First-principles data

Pd5Ni3 (space group Im-3m, cubic)
functional: r2SCAN
ΔE_f: 0.04 eV per atom

Pd13Co2Ti5 (space group P4/m, tetragonal)
functional: r2SCAN
ΔE_f: -0.56 eV per atom

Zr3MnN5 (space group Cm, monoclinic)
functional: r2SCAN
ΔE_f: -1.49 eV per atom

Cs2O (space group Fm-3m)
functional: r2SCAN
ΔE_f: -1.04 eV per atom
observed: Cs2O (R-3m): formation enthalpy = -82.7 kcal/mol (298 K)

(NH4)3Cu4F11 (space group C2)
functional: r2SCAN+U
ΔE_f: -1.30 eV per atom

Ti2ZrC (space group P-3m1, trigonal)
functional: r2SCAN
ΔE_f: -0.51 eV per atom

Zn2AgF6 (space group P21/c, monoclinic)
functional: r2SCAN
ΔE_f: -2.13 eV per atom

RhBaI6 (space group P-1, triclinic), spin-unpolarized
functional: r2SCAN
ΔE_f: -0.92 eV per atom

CaMnGeO4 (space group Pnma)
functional: r2SCAN+U+rVV10
ΔE_f: -2.45 eV per atom

BiBaLi (space group P63/mmc, hexagonal)
functional: r2SCAN+rVV10
ΔE_f: -1.03 eV per atom

Ag2Cd2Te3 (space group R-3m)
functional: r2SCAN
ΔE_f: -0.26 eV per atom

SnZr2MgO6 (space group Pmc21, orthorhombic)
functional: r2SCAN+rVV10
ΔE_f: -2.98 eV per atom

PtY2O5 (space group Pbam, orthorhombic)
functional: r2SCAN+rVV10
ΔE_f: -2.76 eV per atom

HfNpPa2Bi2O12 (space group C2/m, monoclinic)
functional: r2SCAN
ΔE_f: -3.11 eV per atom

Ta3C (space group C2/m), no spin
functional: r2SCAN
ΔE_f: -0.43 eV per atom

ZnCuSrF7 (space group P21/c, monoclinic)
functional: r2SCAN
ΔE_f: -2.73 eV per atom

Tc2PbSrO6 (space group R32, rhombohedral)
functional: r2SCAN
ΔE_f: -1.96 eV per atom

MgCoS2 (space group Cm)
functional: r2SCAN+rVV10
ΔE_f: -1.07 eV per atom

Pd2Co3V (space group Pmmm, orthorhombic)
functional: r2SCAN
ΔE_f: -0.03 eV per atom

Ni4MoP (space group Pmma, orthorhombic)
functional: r2SCAN
ΔE_f: -0.26 eV per atom

Nb2OTe2 (space group C2/m, monoclinic)
functional: r2SCAN+rVV10
ΔE_f: -1.14 eV per atom

Hg2CuPtPd2 (space group P4mm, tetragonal)
functional: r2SCAN
ΔE_f: -0.17 eV per atom

Ag4Se (space group I4/m, tetragonal)
functional: r2SCAN+rVV10
ΔE_f: -0.01 eV per atom

V3ScCa4O12 (space group Ia-3, cubic)
functional: r2SCAN
ΔE_f: -3.15 eV per atom

ZnTaN2 (space group P3m1)
functional: r2SCAN
ΔE_f: -0.79 eV per atom

Mo5N6 (space group P63/mcm, hexagonal)
functional: r2SCAN
ΔE_f: -0.59 eV per atom

VNb5S8 (space group Pbam, orthorhombic)
functional: r2SCAN
ΔE_f: -1.31 eV per atom

NiLi5O4 (space group Pmmn, orthorhombic)
functional: r2SCAN+U
ΔE_f: -1.78 eV per atom

Fe2Mg2Se5 (space group C2/m, monoclinic)
functional: r2SCAN+rVV10
ΔE_f: -0.78 eV per atom

Rh5As2 (space group P63/mmc, hexagonal)
functional: r2SCAN+rVV10
ΔE_f: -0.18 eV per atom

Zn2CO3S (space group P2, monoclinic)
functional: r2SCAN+rVV10
ΔE_f: -1.39 eV per atom

ReHfPb2O6 (space group C2/m, monoclinic)
functional: r2SCAN
ΔE_f: -2.07 eV per atom